HSE gives Nb3VO6(SO4)4 (P2) a calculated band gap of 2.8 eV. r²SCAN gives Fe$_{3}$P$_{2}$SiZr$_{3}$ (P$\bar{6}$2m, #189) a calculated band gap of 0.0 eV. r²SCAN predicts that Mg$_{15}$Se$_{11}$Te$_{4}$ (P$\bar{3}$m1, #164) has an incompressibility of 61 GPa. r²SCAN predicts that the (110) surface of Ga$_{3}$LiMo$_{2}$ (P4$_{1}$32, #213) (slab: large) has a r2SCAN-calculated carbon adsorption energy ΔE_C of 1.76 eV, a r2SCAN-calculated oxygen adsorption energy ΔE_O of -1.21 eV and a difference in adsorption energies (C minus O) at the r²SCAN level of 2.96 eV.